Formula; Space group; System; Method; Remark; Result
AlSc3O6; R3; +3% uniaxial strain along [0001]; AM05; doubtful; directional harmonic mean hole mass ⟨1/mh*⟩⁻¹ 2.140 mₑ
Mg2ZrTiO6; No. 123; -; MACE-MPA-0 (machine-learned potential); -; softest optical mode frequency at q = 0 (negative if unstable) -244.0 cm^-1
Ta2O5; No. 59; +2.25% (001) biaxial strain; vdW-DF; -; conduction-band effective mass 0.43 mₑ
W2SeTe3; No. 156; pressurized to 4 GPa; PBE+D3(BJ)-ATM; -; volume 21.9 Å3/atom